We ran r²SCAN on Y2BiN2 (space group I4/mmm) and found that its volume is 22 Å³ per atom. When carbon diselenide (space group Pbcn, #60) is calculated with HSE06+D3, the volume is 34 Å³ per atom. When Pb3SeO6 (space group R-3, #148) is calculated with HSE06 (remark: doubtful: two programs disagree under PBEsol), the volume is 15 Å³ per atom. We ran r2SCAN+rVV10 on ZrTa2Se4Te2 (space group P3m1, #156) and found that its volume is 25 Å³ per atom. When In8GaSi (space group P1, #1) is calculated with PET-OMAD-S (machine-learned potential), the volume is 24 Å³ per atom. When In4Ga2Te3Se3 (space group P3m1, #156) (biaxially strained by -2.4% in the (0001) plane) is calculated with PET-MAD-S 1.6+D3(BJ) (machine-learned potential), the volume is 30 Å³ per atom. We ran HSE06 on CaCdGa3 (space group I-4m2) and found that its volume is 21 Å³ per atom. We ran r²SCAN on V2Pd3 (space group I4/mmm, #139) (-1.5% [110] uniaxial strain) and found that its volume is 14 Å³ per atom.